- Pd2 Rh1 Sc1 (P4/mmm, #123): r²SCAN bare Drude plasma energy 5.09 eV, lowest bare plasma energy over all polarisations 4.88 eV, energy of the lowest plasmon mode 9.10 eV, solar absorptance of an opaque sample 40 %, daylight transmission at 10 nm thickness 22 %, width of the hyperbolic region 0.00 eV
- Al4 Ge2 Mg2 Rh1 (I4/mmm, #139): r²SCAN bare Drude plasma energy 3.39 eV, lowest bare plasma energy over all polarisations 1.88 eV, energy of the lowest plasmon mode 15.97 eV, solar absorptance of an opaque sample 49 %, daylight transmission at 10 nm thickness 14 %, width of the hyperbolic region 0.00 eV
- Ag3 Pd2 Sr1 (P6/mmm, #191): r²SCAN bare Drude plasma energy 5.31 eV, lowest bare plasma energy over all polarisations 5.16 eV, energy of the lowest plasmon mode 6.83 eV, plasmonic quality factor −ε1/ε2 at 633 nm 0.61, solar absorptance of an opaque sample 39 %, daylight transmission at 10 nm thickness 45 %
- Ce2 Pb1 Ru2 (Cmmm, #65): r²SCAN bare Drude plasma energy 3.06 eV, lowest bare plasma energy over all polarisations 1.73 eV, energy of the lowest plasmon mode 13.80 eV, solar absorptance of an opaque sample 41 %, daylight transmission at 10 nm thickness 16 %, width of the hyperbolic region 0.00 eV
- Ga9 Mg2 Zn1 (P4/mmm, #123): r²SCAN bare Drude plasma energy 9.00 eV, lowest bare plasma energy over all polarisations 8.42 eV, energy of the lowest plasmon mode 13.70 eV, plasmonic quality factor −ε1/ε2 at 633 nm 2.4, solar absorptance of an opaque sample 10 %, daylight transmission at 10 nm thickness 9 %
- Al1 La2 Pt9 (Cmmm, #65): r²SCAN bare Drude plasma energy 3.57 eV, lowest bare plasma energy over all polarisations 3.36 eV, plasmonic quality factor −ε1/ε2 at 633 nm 0.18, solar absorptance of an opaque sample 38 %, daylight transmission at 10 nm thickness 19 %, width of the hyperbolic region 0.00 eV
- Ca1 La1 Ni1 Rh1 (Amm2, #38): r²SCAN bare Drude plasma energy 1.87 eV, lowest bare plasma energy over all polarisations 1.52 eV, energy of the lowest plasmon mode 9.39 eV, solar absorptance of an opaque sample 44 %, daylight transmission at 10 nm thickness 23 %, width of the hyperbolic region 0.00 eV
- Ni1 V2 (Fmmm, #69): r²SCAN bare Drude plasma energy 5.41 eV, lowest bare plasma energy over all polarisations 4.64 eV, energy of the lowest plasmon mode 14.01 eV, plasmonic quality factor −ε1/ε2 at 633 nm 0.25, solar absorptance of an opaque sample 35 %, daylight transmission at 10 nm thickness 18 %